Calculations on NaTaO₃ (sodium tantalate) in Cmcm, orthorhombic with r²SCAN yield a spin-orbit-corrected cohesive energy E_coh of 6.32 eV per atom.
With r2SCAN+rVV10, we obtain for C₁₀H₉Cl₄N₃Pt in P2₁/m, monoclinic a spin-orbit-corrected cohesive energy E_coh of 4.77 eV per atom.